Relaxed structures from a DFT study of interstitial H in amorphous In2O3 (in cells of 150 atoms)

They can include metastable forms and reference structures, such as a clean host or a free molecule. Learned potentials proposed many of the starting structures, and made any amorphous part.

A periodic cell (1 H, 60 In and 90 O atoms, charge +1), relaxed in r2SCAN:
151
Lattice="12.4864 0 0 0 12.4864 0 0 0 12.4864" pbc="T T T"
O 7.604 0.981 0.136
O 1.838 10.883 0.147
In 8.306 3.091 0.256
In 11.106 4.902 0.262
O 6.244 3.869 0.385
O 8.977 5.176 0.399
In 2.595 0.424 0.498
O 4.72 0.029 0.552
In 11.745 1.422 0.692
O 3.321 4.648 0.654
In 2.777 6.643 0.894
O 6.732 7.201 0.881
O 11.144 6.931 0.964
O 10.12 12.304 0.968
In 8.882 7.182 1.115
O 1.348 8.129 1.149
In 5.013 2.277 1.22
O 0.146 3.971 1.291
In 10.747 10.382 1.63
O 3.929 9.892 1.681
In 6.039 5.435 1.862
In 5.648 8.739 1.859
O 9.116 9.088 1.885
O 3.014 1.97 2.09
O 6.899 11.164 2.061
In 7.914 0.706 2.219
O 4.476 6.927 2.238
O 8.553 2.795 2.272
In 1.847 9.954 2.266
In 2.866 4.03 2.607
In 4.721 11.764 2.635
O 2.408 11.985 2.584
O 12.099 1.439 2.72
In 0.116 7.211 2.736
O 12.282 9.506 2.716
O 5.85 1.196 2.842
O 4.99 3.892 2.853
O 1.939 5.959 2.856
O 7.826 5.843 2.986
In 12.122 3.711 3.33
O 11.133 5.602 3.443
In 8.324 10.104 3.538
In 1.598 1.083 3.689
O 6.615 8.702 3.722
O 10.322 11.162 3.657
In 8.937 4.16 3.837
O 2.401 8.729 3.891
O 1.552 3.287 4.03
O 8.556 0.685 4.118
In 3.439 6.972 4.164
In 10.628 0.759 4.269
In 5.899 2.667 4.378
O 10.614 3.086 4.63
O 4.546 11.089 4.601
In 7.151 6.798 4.788
O 12.427 7.725 4.8
In 11.597 9.82 4.792
O 9.665 8.708 4.901
O 5.192 6.245 4.997
O 7.621 3.383 5.23
In 10.552 6.777 5.165
O 0.755 11.02 5.222
O 12.472 1.22 5.276
O 7.648 10.826 5.384
O 2.706 1.159 5.54
In 5.806 9.659 5.549
O 8.845 5.689 5.573
O 4.596 3.513 5.718
In 2.28 9.66 5.724
O 2.552 5.787 5.772
O 5.915 1.122 5.912
In 2.482 3.323 5.944
In 7.901 0.556 6.143
O 4.064 8.579 6.168
In 4.343 12.357 6.28
O 9.967 0.896 6.403
O 7.188 8.179 6.403
In 1.008 0.127 6.705
In 11.404 2.567 6.676
In 0.949 6.67 6.726
In 8.885 9.662 6.681
O 0.63 3.821 6.846
In 4.429 5.627 6.901
O 10.938 10.315 6.939
O 2.685 11.3 7.037
O 11.368 6.846 7.059
In 8.28 4.268 7.173
O 1.311 8.652 7.346
O 6.44 5.37 7.514
O 5.464 10.587 7.533
In 5.319 2.657 7.574
O 7.486 2.324 7.726
O 3.472 3.893 7.842
O 8.264 11.718 7.866
O 10.292 3.744 8.036
O 12.02 0.912 8.147
In 10.325 12.167 8.153
O 4.288 0.796 8.285
H 2.897 1.473 8.297
O 1.91 1.644 8.299
In 7.301 7.191 8.259
In 4.346 8.806 8.264
In 12.183 9.39 8.426
O 3.714 6.874 8.54
O 8.57 8.995 8.623
O 8.857 5.907 8.721
In 1.588 3.937 8.77
O 0.84 5.944 8.788
In 11.073 6.016 8.878
In 2.909 11.467 9.049
In 6.956 10.612 9.115
O 0.837 11.138 9.172
O 6.142 8.526 9.406
In 7.55 1.668 9.7
O 5.669 2.778 9.713
O 10.73 10.765 9.747
O 9.583 1.039 9.834
O 11.355 7.966 9.849
In 0.715 1.068 10.025
O 3.942 10.013 9.952
In 10.499 3.028 10.084
O 0.212 3.124 10.187
In 2.35 6.732 10.152
O 6.32 12.409 10.28
In 4.568 1.1 10.418
O 2.89 4.589 10.426
In 9.611 9.08 10.479
O 8.371 3.382 10.626
O 6.301 5.779 10.643
O 2.656 0.236 10.69
O 10.659 5.125 10.694
In 8.422 5.519 10.775
O 1.449 8.731 10.79
In 4.915 4.259 11.079
O 8.23 10.71 11.1
In 0.329 10.657 11.165
O 11.926 0.104 11.429
O 8.506 7.591 11.418
In 6.111 7.724 11.366
In 9.812 12.099 11.365
O 3.854 7.466 11.697
O 4.005 2.436 11.876
O 1.074 5.98 11.858
In 12.405 7.773 11.94
In 3.418 9.564 11.934
In 1.666 3.827 12.037
O 11.249 9.637 12.176
O 1.175 1.8 12.341
O 10.474 2.779 12.277
O 5.676 9.601 12.254
In 6.601 11.519 12.334

A periodic cell (1 H, 60 In and 90 O atoms, charge +1), relaxed in HSE06:
151
Lattice="12.4864 0 0 0 12.4864 0 0 0 12.4864" pbc="T T T"
O 7.542 1.003 0.212
O 1.902 10.877 0.154
In 8.302 3.082 0.265
In 11.075 4.906 0.251
O 6.238 3.861 0.405
O 8.96 5.187 0.385
In 2.613 0.438 0.493
O 4.718 0.006 0.583
In 11.746 1.411 0.662
O 3.293 4.639 0.656
In 2.786 6.637 0.899
O 11.131 6.935 0.926
O 6.754 7.206 0.887
O 10.183 12.282 0.895
In 8.899 7.219 1.041
In 5.023 2.266 1.236
O 1.352 8.107 1.186
O 0.123 4.009 1.272
In 10.756 10.383 1.613
O 3.948 9.872 1.708
In 6.053 5.424 1.855
In 5.647 8.71 1.873
O 9.134 9.089 1.879
O 3.019 1.972 2.096
O 6.917 11.184 2.074
O 4.491 6.904 2.239
In 7.843 0.734 2.268
O 8.532 2.803 2.276
In 1.869 9.948 2.288
In 2.876 4.026 2.606
In 4.715 11.75 2.64
O 2.402 11.986 2.588
O 12.088 1.46 2.692
O 12.3 9.54 2.697
In 0.136 7.213 2.756
O 5.809 1.204 2.881
O 4.985 3.896 2.861
O 1.966 5.957 2.865
O 7.776 5.797 3.026
In 12.119 3.721 3.306
O 11.203 5.636 3.43
In 8.324 10.094 3.527
O 10.317 11.165 3.636
In 1.594 1.106 3.658
O 6.612 8.704 3.726
In 8.89 4.129 3.859
O 2.423 8.734 3.923
O 1.547 3.301 4.019
O 8.568 0.696 4.122
In 10.63 0.764 4.246
In 3.428 6.96 4.165
In 5.862 2.68 4.399
O 10.613 3.113 4.605
O 4.589 11.112 4.608
In 7.123 6.787 4.795
O 12.4 7.763 4.794
In 11.59 9.825 4.77
O 9.67 8.705 4.897
O 5.161 6.281 5.043
In 10.543 6.767 5.131
O 12.461 1.216 5.24
O 7.592 3.364 5.25
O 0.744 10.994 5.257
O 7.657 10.82 5.372
O 2.692 1.164 5.519
O 8.831 5.683 5.556
In 5.809 9.67 5.563
O 4.572 3.509 5.739
O 2.538 5.804 5.796
In 2.255 9.639 5.764
O 5.907 1.126 5.926
In 2.467 3.323 5.944
In 7.895 0.579 6.134
O 4.062 8.634 6.219
In 4.329 12.369 6.267
O 9.96 0.917 6.383
O 7.192 8.181 6.389
In 1.013 0.138 6.662
In 11.391 2.567 6.659
In 0.938 6.661 6.747
In 8.883 9.665 6.652
O 0.636 3.763 6.866
In 4.411 5.637 6.933
O 10.915 10.319 6.928
O 11.375 6.631 6.992
O 2.683 11.313 7.038
In 8.267 4.279 7.175
O 1.24 8.642 7.342
O 6.439 5.404 7.515
In 5.301 2.652 7.584
O 5.495 10.584 7.56
O 7.459 2.349 7.735
O 3.458 3.9 7.845
O 8.254 11.765 7.856
O 10.253 3.695 8.032
O 12.033 0.869 8.104
In 10.31 12.182 8.117
In 7.315 7.212 8.242
O 4.292 0.794 8.282
H 2.895 1.454 8.296
O 1.915 1.624 8.287
In 4.384 8.814 8.294
In 12.171 9.455 8.431
O 3.709 6.897 8.56
O 8.559 9.027 8.594
O 8.852 5.92 8.728
In 1.583 3.93 8.779
O 0.845 5.933 8.803
In 11.071 6.036 8.885
In 2.916 11.475 9.044
In 6.982 10.637 9.11
O 0.857 11.118 9.211
O 6.167 8.515 9.425
In 7.558 1.675 9.686
O 5.661 2.776 9.713
O 10.71 10.772 9.705
O 9.588 1.039 9.841
O 11.344 7.989 9.791
In 0.714 1.045 9.98
O 3.925 10.016 9.955
In 10.493 3.028 10.081
O 0.205 3.088 10.171
In 2.352 6.725 10.163
O 6.34 12.427 10.297
In 4.581 1.096 10.412
O 2.885 4.567 10.441
In 9.61 9.08 10.437
O 8.365 3.37 10.643
O 2.668 0.25 10.676
O 10.653 5.116 10.679
O 6.288 5.763 10.696
In 8.402 5.504 10.765
O 1.451 8.713 10.818
In 4.908 4.234 11.095
O 8.244 10.72 11.088
In 0.398 10.645 11.2
In 9.879 12.059 11.314
O 11.984 0.088 11.4
O 8.516 7.593 11.384
In 6.111 7.718 11.376
O 3.861 7.48 11.721
O 4.046 2.406 11.892
O 1.092 5.995 11.851
In 3.466 9.572 11.948
In 1.642 3.837 12.046
In 12.424 7.776 11.962
O 11.28 9.644 12.151
O 10.471 2.779 12.276
O 5.697 9.603 12.271
O 1.185 1.812 12.373
In 6.629 11.525 12.352

A periodic cell (60 In and 90 O atoms), relaxed in r2SCAN:
150
Lattice="12.4864 0 0 0 12.4864 0 0 0 12.4864" pbc="T T T"
O 7.596 1.019 0.179
O 1.839 10.858 0.175
In 8.318 3.107 0.266
In 11.116 4.91 0.264
O 6.26 3.894 0.413
O 8.984 5.189 0.397
In 2.603 0.429 0.535
O 4.742 0.053 0.608
In 11.742 1.424 0.712
O 3.322 4.674 0.676
In 2.785 6.669 0.903
O 6.729 7.225 0.884
O 11.142 6.941 0.969
O 10.128 12.312 0.977
In 8.882 7.19 1.118
In 5.031 2.285 1.241
O 1.331 8.121 1.159
O 0.152 4.003 1.319
In 10.76 10.388 1.634
O 3.943 9.918 1.684
In 6.036 5.459 1.88
In 5.642 8.761 1.86
O 9.132 9.091 1.893
O 3.034 1.982 2.125
O 6.921 11.169 2.074
In 7.934 0.729 2.237
In 1.861 9.956 2.249
O 8.627 2.811 2.277
O 4.477 6.95 2.253
In 2.866 4.043 2.627
O 2.399 11.993 2.6
O 12.096 1.453 2.743
In 0.123 7.221 2.748
O 12.294 9.529 2.729
In 4.741 11.782 2.652
O 5.88 1.224 2.861
O 4.992 3.913 2.872
O 1.951 5.975 2.879
O 7.836 5.856 2.985
In 12.125 3.711 3.349
O 11.13 5.604 3.451
In 8.332 10.105 3.544
In 1.6 1.083 3.718
O 6.627 8.693 3.718
O 10.323 11.169 3.66
In 8.961 4.175 3.848
O 2.392 8.735 3.881
O 8.572 0.702 4.129
O 1.555 3.295 4.055
In 3.446 6.989 4.194
In 10.643 0.757 4.293
In 5.905 2.693 4.396
O 4.577 11.08 4.591
O 10.629 3.095 4.667
In 7.157 6.787 4.799
O 12.425 7.744 4.804
In 11.594 9.836 4.809
O 9.668 8.717 4.912
O 5.198 6.233 5.001
O 7.627 3.42 5.231
In 10.558 6.789 5.167
O 0 1.21 5.307
O 0.729 11.042 5.286
O 7.654 10.826 5.387
O 2.749 1.157 5.534
In 5.806 9.627 5.541
O 8.855 5.698 5.579
In 2.258 9.666 5.714
O 4.615 3.527 5.758
O 2.557 5.764 5.788
O 5.927 1.121 5.867
In 2.508 3.288 5.964
In 7.893 0.546 6.147
O 4.044 8.556 6.143
In 4.383 12.331 6.289
O 9.954 0.88 6.4
O 7.203 8.17 6.402
In 11.388 2.551 6.708
In 8.867 9.662 6.699
In 1.056 0.181 6.776
In 0.979 6.658 6.763
O 0.673 3.705 6.912
In 4.431 5.616 6.921
O 11.398 6.761 7.04
O 10.916 10.297 6.966
O 2.743 11.247 7.01
In 8.26 4.287 7.186
O 1.311 8.64 7.348
O 6.438 5.409 7.526
O 5.505 10.536 7.492
In 5.279 2.587 7.603
O 7.473 2.337 7.728
O 3.475 3.86 7.871
O 8.242 11.735 7.889
O 10.28 3.762 8.052
O 11.925 0.981 8.2
In 10.307 12.167 8.165
O 4.58 0.667 8.304
In 7.259 7.222 8.286
In 4.256 8.879 8.257
O 1.991 1.284 8.409
In 12.211 9.416 8.444
O 3.695 6.905 8.53
O 8.523 9.018 8.646
O 8.848 5.944 8.724
In 1.622 3.867 8.809
O 0.854 5.895 8.8
In 11.076 6.003 8.879
In 2.904 11.739 8.992
In 6.909 10.638 9.128
O 0.843 11.132 9.177
O 6.075 8.554 9.418
In 7.541 1.674 9.702
O 5.674 2.799 9.736
O 11.348 7.968 9.832
O 10.719 10.774 9.757
O 9.561 1.041 9.869
O 3.856 10.146 9.877
In 0.709 1.067 10.036
In 10.505 3.016 10.086
O 0.233 3.135 10.231
In 2.348 6.723 10.154
O 6.342 12.42 10.348
In 4.564 1.123 10.428
O 2.907 4.596 10.449
In 9.606 9.087 10.475
O 8.373 3.392 10.633
O 10.661 5.122 10.697
O 6.304 5.797 10.651
O 2.705 0.218 10.843
In 8.428 5.528 10.772
O 1.443 8.716 10.781
In 4.93 4.271 11.103
O 8.244 10.707 11.142
In 0.365 10.662 11.165
O 8.505 7.6 11.422
In 6.106 7.744 11.37
In 9.832 12.086 11.371
O 11.945 0.104 11.451
O 3.85 7.502 11.697
O 4.028 2.465 11.903
O 1.069 5.98 11.865
In 12.403 7.777 11.942
In 3.435 9.622 11.86
In 1.673 3.833 12.062
O 5.665 9.632 12.234
O 11.268 9.65 12.176
O 10.49 2.789 12.28
O 1.173 1.819 12.406
In 6.618 11.541 12.36

A periodic cell (1 H, 60 In and 90 O atoms, charge -1), relaxed in r2SCAN:
151
Lattice="12.4864 0 0 0 12.4864 0 0 0 12.4864" pbc="T T T"
O 1.738 10.806 0.126
In 8.309 3.14 0.283
In 11.254 4.901 0.318
O 6.219 3.891 0.372
In 2.581 0.3 0.53
O 9.045 5.181 0.46
O 4.7 0.035 0.575
O 3.327 4.604 0.761
In 11.839 1.668 0.875
In 2.701 6.57 0.906
O 11.153 6.965 0.939
O 6.73 7.175 0.942
O 9.846 12.274 1.111
In 4.989 2.257 1.177
In 8.912 7.146 1.228
O 1.353 8.106 1.178
O 12.42 3.706 1.6
O 3.907 9.853 1.678
In 10.736 10.469 1.707
In 6.011 5.415 1.914
In 5.611 8.7 1.881
O 9.169 9.056 1.962
O 3.013 1.935 2.074
O 6.885 11.155 2.054
In 7.992 0.63 2.186
O 8.33 2.787 2.294
O 4.394 6.868 2.264
In 1.854 9.946 2.297
O 12.233 0.675 2.594
O 2.52 11.937 2.592
In 2.899 3.968 2.689
In 12.465 7.342 2.698
O 12.291 9.551 2.737
In 4.766 11.754 2.678
O 5.9 1.169 2.782
O 5.02 3.827 2.872
O 1.731 5.851 2.915
O 7.792 5.821 3.035
O 10.839 5.81 3.317
In 1.59 1.041 3.645
In 8.349 10.043 3.589
In 12.326 4.315 3.673
O 6.615 8.679 3.733
In 9.015 4.174 3.775
O 10.303 11.116 3.756
O 2.427 8.707 3.917
O 8.641 0.72 4.14
O 1.617 3.221 4.109
In 10.717 0.746 4.211
In 3.397 6.92 4.17
In 6.061 2.591 4.345
O 10.721 3.03 4.329
O 4.56 11.092 4.653
O 12.419 7.751 4.797
In 11.606 9.814 4.85
In 7.188 6.792 4.857
O 5.212 6.259 4.965
O 9.69 8.679 4.994
O 0.007 1.236 5.207
O 7.766 3.339 5.241
O 0.804 10.986 5.229
In 10.621 6.711 5.31
O 7.687 10.828 5.395
O 2.76 1.047 5.499
O 8.867 5.689 5.633
In 5.864 9.685 5.553
O 4.723 3.463 5.674
O 12.092 5.007 5.734
O 2.618 5.694 5.755
In 2.331 9.639 5.761
O 6.04 1.068 5.903
In 2.65 3.206 5.97
In 8.072 0.669 6.2
O 4.141 8.613 6.191
In 11.505 2.898 6.425
In 4.414 12.333 6.384
O 10.168 1.054 6.541
O 7.207 8.201 6.456
In 1.063 0.168 6.611
In 0.887 6.545 6.579
In 8.934 9.711 6.73
In 4.498 5.648 6.872
O 10.985 10.364 7.014
O 2.678 11.284 7.143
O 0.986 2.887 7.185
In 8.337 4.287 7.201
O 11.322 7.266 7.278
O 1.416 8.483 7.283
In 5.401 2.669 7.534
O 6.515 5.415 7.472
O 5.554 10.642 7.553
O 7.559 2.354 7.777
O 3.574 3.961 7.829
O 8.407 11.743 7.852
O 10.426 3.846 8.029
O 4.187 1.005 8.117
In 7.359 7.217 8.313
In 4.485 8.856 8.259
In 12.125 9.041 8.272
In 10.497 12.222 8.251
O 0.009 0.524 8.4
O 3.921 6.893 8.526
O 0.883 5.835 8.695
O 8.656 9.028 8.678
O 8.898 5.916 8.758
In 1.728 3.884 8.869
In 11.104 5.989 8.884
In 7.044 10.699 9.132
In 2.552 11.149 9.152
O 0.655 10.512 9.337
O 6.228 8.588 9.451
H 2.355 2.206 9.564
O 5.67 2.817 9.683
O 9.595 1.142 9.812
In 7.51 1.713 9.787
In 2.498 6.76 10.022
O 11.342 7.952 9.99
O 3.903 9.922 9.973
O 10.583 10.982 10.025
In 10.49 3.089 10.113
In 4.356 1.171 10.181
O 6.194 12.48 10.217
In 0.777 1.229 10.253
O 0.147 3.231 10.286
O 2.986 4.754 10.492
O 6.394 5.831 10.612
In 9.612 9.173 10.59
O 2.584 0.056 10.671
O 8.364 3.452 10.653
O 10.671 5.171 10.744
In 8.509 5.594 10.844
O 1.617 8.418 10.882
In 5.024 4.293 11.045
O 8.118 10.783 11.108
In 0.033 10.801 11.247
In 6.161 7.747 11.408
O 8.513 7.652 11.507
In 9.63 12.336 11.501
O 11.843 0.275 11.611
O 4.002 2.46 11.796
O 3.946 7.355 11.791
In 12.424 7.731 11.914
In 1.818 3.788 12.023
In 3.357 9.434 11.958
O 0.863 5.72 12.139
O 10.444 2.78 12.318
O 5.64 9.588 12.285
O 11.22 9.59 12.3
In 6.488 11.547 12.288
O 1.271 1.816 12.377
O 7.676 0.988 12.463

A periodic cell (1 H, 60 In and 90 O atoms, charge -1), relaxed in HSE06:
151
Lattice="12.4864 0 0 0 12.4864 0 0 0 12.4864" pbc="T T T"
O 7.693 0.975 0.001
O 1.756 10.803 0.106
In 8.318 3.136 0.293
In 11.239 4.913 0.314
O 6.221 3.863 0.398
In 2.589 0.292 0.526
O 9.033 5.196 0.454
O 4.703 0.015 0.592
O 3.296 4.59 0.738
In 11.864 1.698 0.857
In 2.701 6.559 0.894
O 11.145 6.974 0.904
O 6.751 7.164 0.953
In 8.927 7.188 1.131
O 9.852 12.239 1.101
In 4.991 2.236 1.188
O 1.356 8.083 1.197
O 12.393 3.721 1.602
O 3.916 9.836 1.68
In 10.741 10.452 1.707
In 6.017 5.392 1.909
In 5.591 8.655 1.884
O 9.184 9.043 1.965
O 3.014 1.916 2.072
O 6.905 11.177 2.05
In 8.003 0.618 2.205
O 8.379 2.755 2.285
O 4.4 6.832 2.254
In 1.875 9.923 2.31
O 12.238 0.723 2.581
O 2.515 11.923 2.586
In 2.884 3.949 2.659
In 12.459 7.337 2.694
O 12.308 9.55 2.727
In 4.78 11.741 2.676
O 5.905 1.171 2.791
O 4.995 3.817 2.871
O 1.763 5.841 2.904
O 7.728 5.728 3.097
O 10.909 5.852 3.307
In 1.598 1.037 3.638
In 8.355 10.005 3.585
In 12.311 4.304 3.672
O 6.607 8.663 3.72
O 10.321 11.103 3.747
In 8.967 4.116 3.806
O 2.473 8.713 3.942
O 1.616 3.223 4.097
In 3.362 6.882 4.143
O 8.682 0.713 4.154
In 10.741 0.74 4.187
O 10.71 3.043 4.34
In 6.013 2.58 4.357
O 4.605 11.123 4.656
O 12.426 7.753 4.795
In 11.618 9.802 4.838
In 7.152 6.759 4.869
O 5.166 6.3 4.998
O 9.721 8.68 5.001
O 0.007 1.212 5.195
O 7.742 3.273 5.266
In 10.621 6.706 5.294
O 0.808 10.951 5.261
O 7.692 10.791 5.362
O 2.752 1.044 5.5
In 5.874 9.687 5.547
O 8.871 5.661 5.612
O 4.701 3.455 5.681
O 12.085 5.001 5.726
O 2.598 5.711 5.765
In 2.328 9.614 5.794
O 6.046 1.074 5.923
In 2.633 3.206 5.963
In 8.1 0.795 6.207
O 4.158 8.679 6.247
In 11.494 2.915 6.428
O 7.23 8.198 6.425
In 4.426 12.33 6.398
In 1.068 0.153 6.594
O 10.191 1.112 6.583
In 0.865 6.537 6.577
In 8.943 9.746 6.701
In 4.472 5.677 6.89
O 10.981 10.371 7.028
O 0.97 2.893 7.174
In 8.323 4.323 7.215
O 2.686 11.285 7.162
O 11.306 7.244 7.275
O 1.381 8.469 7.28
O 6.513 5.467 7.444
In 5.383 2.68 7.534
O 5.597 10.656 7.569
O 7.547 2.406 7.795
O 3.553 3.979 7.812
O 8.423 11.795 7.811
O 10.411 3.871 8.037
O 4.201 1.02 8.111
In 7.376 7.262 8.285
In 4.522 8.888 8.29
In 12.104 9.03 8.259
In 10.501 12.236 8.255
O 0.053 0.457 8.407
O 3.921 6.928 8.527
O 0.876 5.826 8.692
O 8.649 9.083 8.651
O 8.873 5.94 8.766
In 1.716 3.884 8.853
In 11.089 5.988 8.886
In 7.083 10.746 9.111
In 2.498 11.128 9.161
O 0.641 10.435 9.391
O 6.25 8.578 9.462
H 2.356 2.236 9.581
O 5.659 2.83 9.672
O 9.583 1.158 9.826
In 7.502 1.738 9.786
In 2.507 6.747 10
O 11.324 7.958 9.981
O 3.873 9.928 9.976
O 10.567 11.013 10.041
In 10.478 3.098 10.117
O 6.213 0.022 10.221
In 0.785 1.236 10.242
In 4.366 1.163 10.168
O 0.131 3.218 10.264
O 2.986 4.752 10.488
O 2.585 0.069 10.639
In 9.61 9.192 10.562
O 8.354 3.451 10.674
O 10.647 5.17 10.736
O 6.376 5.81 10.677
In 8.486 5.587 10.838
O 1.639 8.357 10.909
In 5.018 4.266 11.068
O 8.11 10.796 11.09
In 0.014 10.827 11.269
In 6.154 7.742 11.413
O 8.515 7.664 11.473
In 9.618 12.353 11.51
O 11.855 0.299 11.605
O 4.046 2.429 11.797
O 3.961 7.363 11.815
In 12.425 7.732 11.903
In 1.794 3.803 11.993
In 3.361 9.424 11.956
O 0.832 5.704 12.14
O 10.45 2.792 12.316
O 5.652 9.579 12.299
O 11.229 9.589 12.296
In 6.5 11.538 12.3
O 1.295 1.829 12.369

A periodic cell (60 In and 90 O atoms), relaxed in r2SCAN:
150
Lattice="12.4864 0 0 0 12.4864 0 0 0 12.4864" pbc="T T T"
O 1.773 10.839 0.047
In 8.307 3.115 0.248
In 11.245 4.878 0.321
O 6.201 3.861 0.352
O 9.04 5.158 0.431
O 4.671 0.054 0.505
In 2.543 0.326 0.517
O 3.318 4.599 0.744
In 11.78 1.645 0.924
In 2.684 6.564 0.91
O 11.137 6.936 0.937
O 6.709 7.158 0.929
O 9.813 12.269 1.124
In 4.954 2.261 1.157
In 8.892 7.123 1.222
O 1.334 8.104 1.16
O 12.37 3.682 1.632
O 3.894 9.854 1.664
In 10.711 10.46 1.703
In 5.987 5.399 1.898
In 5.595 8.69 1.874
O 2.98 1.939 2.04
O 9.143 9.042 1.952
O 6.846 11.151 2.028
In 7.973 0.619 2.177
O 8.385 2.756 2.252
O 4.379 6.861 2.258
In 1.842 9.937 2.281
O 12.2 0.648 2.627
O 2.497 11.936 2.565
In 2.867 3.968 2.677
In 12.449 7.333 2.69
O 12.278 9.549 2.723
In 4.741 11.748 2.658
O 5.871 1.166 2.76
O 4.99 3.817 2.865
O 1.722 5.848 2.909
O 7.778 5.804 3.012
O 10.822 5.799 3.322
In 1.563 1.026 3.645
In 8.338 10.017 3.594
In 12.296 4.298 3.692
O 6.596 8.67 3.727
In 8.992 4.153 3.759
O 10.275 11.104 3.757
O 2.408 8.691 3.898
O 8.597 0.711 4.138
O 1.601 3.207 4.106
In 10.678 0.734 4.238
In 3.388 6.91 4.175
In 6.014 2.577 4.346
O 10.69 3.02 4.353
O 4.537 11.087 4.642
In 7.169 6.779 4.837
O 12.398 7.742 4.784
In 11.587 9.805 4.839
O 5.196 6.24 4.968
O 9.666 8.663 4.979
O 12.472 1.246 5.225
O 7.717 3.345 5.212
O 0.783 10.991 5.202
In 10.595 6.699 5.302
O 7.67 10.81 5.401
O 2.741 1.034 5.489
In 5.839 9.674 5.549
O 8.841 5.676 5.63
O 4.701 3.461 5.699
In 2.322 9.648 5.728
O 12.087 4.993 5.753
O 2.598 5.676 5.768
O 6 1.062 5.92
In 2.633 3.178 5.963
In 8.034 0.62 6.19
O 4.115 8.602 6.179
In 11.496 2.875 6.435
O 7.182 8.178 6.448
In 4.385 12.322 6.388
O 10.133 1.024 6.523
In 0.865 6.579 6.545
In 1.034 0.148 6.603
In 8.916 9.67 6.727
In 4.476 5.622 6.875
O 10.962 10.354 7
O 2.65 11.278 7.122
O 0.996 2.847 7.224
In 8.305 4.27 7.178
O 11.293 7.296 7.255
O 1.401 8.505 7.257
In 5.385 2.636 7.547
O 6.478 5.376 7.495
O 5.516 10.636 7.544
O 7.554 2.333 7.76
O 3.545 3.909 7.857
O 8.37 11.732 7.864
O 10.427 3.835 8.025
O 4.12 0.995 8.158
In 10.458 12.192 8.231
In 7.311 7.193 8.308
In 4.423 8.862 8.255
In 12.129 9.061 8.267
O 12.436 0.546 8.38
O 3.882 6.887 8.52
O 0.843 5.912 8.685
O 8.875 5.904 8.743
O 8.614 9.006 8.677
In 1.684 4.003 8.796
In 11.065 6.026 8.858
In 7.019 10.656 9.122
In 2.558 11.241 9.137
O 0.667 10.559 9.312
O 6.175 8.571 9.438
O 5.692 2.785 9.691
O 9.636 1.127 9.811
In 7.547 1.684 9.764
In 2.484 6.77 10.04
O 11.33 7.957 9.977
O 3.88 9.986 9.967
O 10.578 10.95 10.004
In 10.497 3.097 10.074
In 4.436 1.126 10.223
O 0.315 3.173 10.204
O 6.222 12.447 10.204
In 0.575 1.127 10.299
O 2.95 4.716 10.443
O 2.498 0.279 10.526
O 8.374 3.438 10.626
O 6.381 5.814 10.597
In 9.592 9.153 10.583
O 10.708 5.141 10.713
In 8.506 5.574 10.827
O 1.577 8.436 10.878
In 5.01 4.284 11.015
O 8.11 10.749 11.111
In 0.032 10.703 11.235
In 6.152 7.728 11.398
O 8.498 7.624 11.494
In 9.612 12.296 11.501
O 11.798 0.167 11.697
O 3.935 2.472 11.752
O 3.913 7.34 11.764
In 12.399 7.69 11.907
In 3.357 9.433 11.941
In 1.824 3.751 12.008
O 0.854 5.689 12.131
O 10.486 2.768 12.253
O 5.62 9.567 12.271
O 11.193 9.553 12.304
In 6.486 11.52 12.29
O 7.68 0.973 12.422
O 1.187 1.802 12.376
